Computed values

[GGA-PBEsol] tetragonal GeSi₇ (P4̄2m, tetragonal), biaxially strained by -2.25% in the (001) plane: theoretical highest occupied to lowest unoccupied eigenvalue gap = 0.077 eV
[MACE-MPA-0 (machine-learned potential)] SnSiGe2O8 (Pmmm): B_0 = 207 GPa
[GGA-PBEsol] hexagonal MoP (P6₃/mmc, hexagonal), (112̄0) surface, film thickness 6.4 Å: work function φ = 4.6 eV
[GGA-PBE] cubic ZnMgK₂F₆ (Fm3̄m, cubic): theoretical largest gap near E_F = 5.545 eV, theoretical highest occupied to lowest unoccupied eigenvalue gap = 5.545 eV
[GGA-PBE] hexagonal WTaS₂Se₂ (P6̄m2, hexagonal), Nb_Ta, 1 in every 4 substituted (remark: doubtful: it includes the strain energy of another functional's geometry): substitution energy E_sub = -0.1 eV
[GGA-PBE] simple cubic Ge, Bi_Ge, 1 in every 32 substituted: density of states N(E) averaged over approximately E_F ± 0.4 eV = 0.487 states/eV per atom
[GGA-PBEsol] orthorhombic SnGe₂C₃ (Imm2, orthorhombic), (010) surface, 5.0 Å layer with hydrogen surface passivation: γ (relative to bulk and molecular H₂) = -0.283 J m-2
[r²SCAN] monoclinic Nb₂YLaO₈ (C2, monoclinic), neutral Yᵢ, 24-atom supercell, elemental reference states (remark: doubtful: it includes the strain energy of another functional's geometry): formation energy = 2.6 eV